When an extra Ag atom in amorphous Zn2SiO4 (charge +2, mean over cells' lowest sites) is calculated with r2SCAN (remark: this method missed its lab check; a learned potential made the glass), the shortest interatomic distance from Ag is 2.12 Å.
We ran r2SCAN on Ag_i at the Te-core interstitial-type Frank partial in cadmium telluride [F4̄3m] (Burgers vector 1/3⟨111⟩, line along ⟨110⟩, fault plane (111), lowest core structure found, one defect per 18.5 Å of line) and found that its distance between Ag and its closest neighboring atom at the core, charge +1 is 2.70 Å, its Löwdin atomic charge of Ag at the dislocation core (defect charge state +1) is 0.48 e, its core-centre distance of the minimum-energy site, charge +1 is 1.8 Å and its Voronoi excess volume, before segregation, of its most favourable core site at charge +1 is 6.9 %.